{"compound": "TlCsGe2F6", "space_group": "C2/c, no. 15", "method": "r2SCAN", "mean Bader basin volume (Cs) [Å³]": 36.0, "mean Bader basin volume (Tl) [Å³]": 30.9, "mean Bader basin volume (Ge) [Å³]": 19.7, "mean Bader basin volume (F) [Å³]": 16.9}
{"compound": "ReTc2N", "space_group": "P-6m2", "method": "r2SCAN", "mean Bader basin volume (Re) [Å³]": 14.9, "mean Bader basin volume (Tc) [Å³]": 12.4, "mean Bader basin volume (N) [Å³]": 8.2}
{"compound": "AlCuNi6", "space_group": "P4/mmm, no. 123", "method": "r2SCAN", "mean Bader basin volume (Ni) [Å³]": 11.9, "mean Bader basin volume (Cu) [Å³]": 10.5, "mean Bader basin volume (Al) [Å³]": 4.8}
{"compound": "YSc2ZrAs4", "space_group": "P2/m", "method": "r2SCAN", "mean Bader basin volume (Y) [Å³]": 14.8, "mean Bader basin volume (Sc) [Å³]": 11.2, "mean Bader basin volume (Zr) [Å³]": 14.8, "mean Bader basin volume (As) [Å³]": 29.7}
{"compound": "Nb2Ru3Sn", "space_group": "Cmmm", "method": "r2SCAN", "mean Bader basin volume (Nb) [Å³]": 13.1, "mean Bader basin volume (Ru) [Å³]": 17.9, "mean Bader basin volume (Sn) [Å³]": 16.0}
{"compound": "wurtzite MnO", "space_group": "P63mc", "method": "r2SCAN+U", "mean Bader basin volume (Mn) [Å³]": 11.9, "mean Bader basin volume (O) [Å³]": 14.7}
{"compound": "Ni9ZrSb2", "space_group": "P4/mmm, no. 123", "method": "r2SCAN", "mean Bader basin volume (Zr) [Å³]": 12.0, "mean Bader basin volume (Ni) [Å³]": 11.9, "mean Bader basin volume (Sb) [Å³]": 16.4}
{"compound": "Co6Nb5Ti", "space_group": "Immm, no. 71", "method": "r2SCAN", "mean Bader basin volume (Ti) [Å³]": 10.0, "mean Bader basin volume (Nb) [Å³]": 14.7, "mean Bader basin volume (Co) [Å³]": 14.9}
{"compound": "In4Ag2Sc3", "space_group": "C2/m, no. 12", "method": "r2SCAN", "mean Bader basin volume (Sc) [Å³]": 13.5, "mean Bader basin volume (Ag) [Å³]": 24.2, "mean Bader basin volume (In) [Å³]": 26.0}
{"compound": "beta-Ta3Ge", "method": "r2SCAN", "mean Bader basin volume (Ta) [Å³]": 16.9, "mean Bader basin volume (Ge) [Å³]": 18.2}
{"compound": "Ir2Re", "space_group": "Cmcm, no. 63", "method": "r2SCAN", "mean Bader basin volume (Re) [Å³]": 13.1, "mean Bader basin volume (Ir) [Å³]": 14.8}
{"compound": "NiRa2N2", "space_group": "I4/mmm, no. 139", "method": "r2SCAN", "mean Bader basin volume (Ra) [Å³]": 29.9, "mean Bader basin volume (Ni) [Å³]": 19.9, "mean Bader basin volume (N) [Å³]": 18.2}
{"compound": "K2NiRh3F12", "space_group": "R-3m", "method": "r2SCAN+U", "mean Bader basin volume (K) [Å³]": 22.9, "mean Bader basin volume (Ni) [Å³]": 8.7, "mean Bader basin volume (Rh) [Å³]": 12.9, "mean Bader basin volume (F) [Å³]": 14.5}
{"compound": "AlMgCe3S7", "space_group": "P6_3, no. 173", "method": "r2SCAN", "mean Bader basin volume (Ce) [Å³]": 20.2, "mean Bader basin volume (Mg) [Å³]": 5.4, "mean Bader basin volume (Al) [Å³]": 5.0, "mean Bader basin volume (S) [Å³]": 28.7}
{"compound": "Ni4ZrHf2As4", "space_group": "Pm, no. 6", "method": "r2SCAN", "mean Bader basin volume (Hf) [Å³]": 13.5, "mean Bader basin volume (Zr) [Å³]": 13.5, "mean Bader basin volume (Ni) [Å³]": 13.0, "mean Bader basin volume (As) [Å³]": 20.6}
{"compound": "CuSrAs2", "space_group": "P4/nmm, no. 129", "method": "r2SCAN", "mean Bader basin volume (Sr) [Å³]": 18.9, "mean Bader basin volume (Cu) [Å³]": 13.5, "mean Bader basin volume (As) [Å³]": 27.1}